Task: estimate the r2SCAN result for neutral antisite tellurium on the selenium sublattice (site 2 of 5) in a sheet of In5GaTeSe5 (36-atom cell).
Answer: height difference Δz between the highest and lowest atoms 5.611 angstrom, mean radial displacement of the defect's first coordination shell (positive outward) 0.065 angstrom and largest host-atom relaxation distance 0.083 angstrom

Q: What does r2SCAN give for neutral antisite antimony on the tellurium sublattice (site 1 of 5) in a sheet of Bi2Sb2STe5 (20-atom cell)?
A: The height difference Δz between the highest and lowest atoms is 7.456 angstrom, the mean radial displacement of the defect's first coordination shell (positive outward) is -0.159 angstrom and the largest host-atom relaxation distance is 0.514 angstrom.

Task: estimate the r2SCAN result for a neutral vacant sulfur site in a sheet of MnS2 (36-atom cell).
Answer: height difference Δz between the highest and lowest atoms 2.736 angstrom, mean radial displacement of the defect's first coordination shell (positive outward) 0.187 angstrom and largest host-atom relaxation distance 0.199 angstrom

Q: What does r2SCAN give for a neutral vacant bismuth site in a sheet of Bi2S2Se (35-atom cell)?
A: The height difference Δz between the highest and lowest atoms is 6.803 angstrom, the mean radial displacement of the defect's first coordination shell (positive outward) is 0.131 angstrom and the largest host-atom relaxation distance is 0.252 angstrom.

Task: estimate the PBEsol result for a thin film exposing the (001) face of CaPtH4 (about 10 Å thick (on the ordered crystal's own axes), with Cl for the outermost H).
Answer: height difference Δz between the highest and lowest atoms 11.00 angstrom and distance from a substituted site to the nearest host atom in the film 2.431 angstrom

Q: What does r²SCAN+D3(BJ) give for a two-dimensional structure of Be2H3BO5 (space group P1, No. 1) (1 layer)?
A: The height difference Δz between the highest and lowest atoms is 5.027 angstrom, the length of lattice vector a is 4.243 angstrom and the length of lattice vector b is 4.338 angstrom.

Q: What does r2SCAN give for a neutral Te vacancy (site 1 of 2) in a sheet of CuAlTe2 (36-atom cell)?
A: The height difference Δz between the highest and lowest atoms is 3.478 angstrom, the mean radial displacement of the defect's first coordination shell (positive outward) is -0.199 angstrom and the largest host-atom relaxation distance is 0.865 angstrom.

Q: What does HSE06 give for a neutral vacant silicon site in a sheet of SiTe2 (24-atom cell)?
A: The height difference Δz between the highest and lowest atoms is 4.291 angstrom, the mean radial displacement of the defect's first coordination shell (positive outward) is -0.289 angstrom and the largest host-atom relaxation distance is 1.165 angstrom.

Q: What does r2SCAN give for neutral antisite tantalum on the tungsten sublattice (site 1 of 2) in a sheet of Ta2W2MoS10 (30-atom cell)?
A: The height difference Δz between the highest and lowest atoms is 3.148 angstrom, the mean radial displacement of the defect's first coordination shell (positive outward) is 0.030 angstrom and the largest host-atom relaxation distance is 0.078 angstrom.

Task: estimate the HSE06 result for antimony on the sulfur site (site 1 of 2) in a sheet of ZrS2Br2 (8.33% Sb).
Answer: height difference Δz between the highest and lowest atoms 4.530 angstrom, avg. dopant–NN distance 2.385 angstrom and areal strain based on area per atom 1.665 %

Q: What does HSE06 give for a neutral Pt-on-Se antisite (site 1 of 2) in a sheet of Pt2SSe3 (24-atom cell)?
A: The height difference Δz between the highest and lowest atoms is 2.752 angstrom, the mean radial displacement of the defect's first coordination shell (positive outward) is 0.004 angstrom and the largest host-atom relaxation distance is 0.033 angstrom.

Q: What does r2SCAN give for a neutral Zr vacancy in a sheet of Zr3TiS8 (36-atom cell)?
A: The height difference Δz between the highest and lowest atoms is 4.016 angstrom, the mean radial displacement of the defect's first coordination shell (positive outward) is -0.240 angstrom and the largest host-atom relaxation distance is 0.725 angstrom.